Calculated properties

Q: What does rev-vdW-DF2 give for atomic N on Cl-precovered Ir(111) (7.8 Cl/nm²) (cell cross-section 1.03 nm^2) (remark: this method missed its lab check on clean surfaces; the layer rearranges into a higher form than its reference, and a lower one may exist; the search may have missed a lower arrangement of the layer)?
A: The E_form using NH3 gas and H2 gas as references is 1.51 eV and the shift in adsorption energy vs. the clean surface (positive if weaker) is 1.01 eV.

Task: estimate the HSE06 result for interstitial Zn near the interface of amorphous Al2O3 on amorphous InGaZn4O7 (4.0 Å into the amorphous Al2O3 from interface 1, bonded to 5 O at charge +2, Fermi level at the VBM of amorphous InGaZn4O7, against hcp Zn) (remark: one site in one model; not converged with the cell's size; a hybrid's energy for a metal is a doubtful reference; not checked against measurements).
Answer: ΔE_f, charge state +2 -4.97 eV

Task: estimate the HSE06 result for N replacing O near the interface of an amorphous HfO2 layer on amorphous InGa3Zn2O8 (1.9 Å into the amorphous HfO2 from interface 1, at a site bonded to 3 Hf + 1 Zn, Fermi level at the VBM of amorphous InGa3Zn2O8, against N2 molecules and O2 molecules) (remark: one site in one model; includes a wider rearrangement of the stack; not checked against measurements).
Answer: ΔE_f, charge state +2 -0.01 eV and ΔE_f, charge state +1 2.16 eV

Task: estimate the HSE06 result for N_i near the SiO2/Si3N4 interface (site in a-SiO2 at 1.2 Å from interface no. 1, bound to 1 N in the +3 state and to 3 Si in the -3 state, Fermi energy at the a-Si3N4 valence band edge, vs. N2 molecules) (remark: one site in one model; its rebonding leaves an atom further out short of a bond; not converged with the cell's size; not checked against measurements).
Answer: ΔE_f, charge state +3 2.83 eV and ΔE_f, charge state +2 1.89 eV